amorphous InGaZnO4 of low density (5.24 g/cm³), Zn atom (neighbours O at 1.97, 1.98, 2.11 and 2.31 Å; H at 1.74 Å; nearest metal Ga at 2.78 Å; 1.74 Å from the defect) at an O vacancy holding one H (charge +1; as H on metal; the missing O was bonded to 1 In and 2 Zn; nearest metals Zn at 1.8 Å, In at 2.2 Å, Zn at 2.9 Å, Ga at 3.1 Å and Ga at 3.2 Å) by LAK ΔSCF on r2SCAN geometries (remark: not checked against measurements; a learned potential made the glass; without the cell's charged background, about 0.2 eV higher per unit of positive charge) => Zn 2p XPS binding energy shift vs. the mean over Zn atoms in the defect-free film 0.29 eV